Simulation summary

Within WC, a (0001)-oriented surface of dhcp Co (thickness t = 6.0 Å) (remark: doubtful: it includes the strain energy of another functional's geometry) is found to have a surface formation energy of 2.51 J m-2. In experiments on Co (Fm-3m), the mean surface energy is 2.282 J/m² (high temperature, near melting point).
A (010)-oriented surface of Al2GaYN4 (C2/m, #12) (thickness t = 6.1 Å) was studied in GGA-PBEsol, where its surface formation energy equals 1.94 J m-2.
A (100)-oriented surface of NiCoTi2Si2 (Pmn2_1, #31) (thickness t = 7.3 Å) was studied in PET-OMat-S (machine-learned potential), where its surface formation energy equals 2.43 J m-2.
Within GGA-PBE, the (001) surface of C49 TiSi2 (Cmcm) (5.4 Å film) is found to have a surface formation energy of 1.69 J m-2.
Within MACE-MPA-0 (machine-learned potential), a (110)-oriented surface of L10 PdFe (P4/mmm, #123) (thickness t = 11.5 Å) is found to have a surface formation energy of 1.73 J m-2.
A (11-20)-oriented surface of AlGa2In2P5 (R3m, #160) (thickness t = 6.0 Å) was studied in GGA-PBEsol, where its surface formation energy equals 0.81 J m-2.
A (11-20)-oriented surface of wurtzite CdS (P6_3mc, #186) (thickness t = 10.3 Å) was studied in PET-OMat-S (machine-learned potential), where its surface formation energy equals 0.32 J m-2.
A (100)-oriented surface of AuNi2 (C2/m, #12) (thickness t = 13.1 Å) was studied in MACE-MPA-0 (machine-learned potential), where its surface formation energy equals 0.95 J m-2.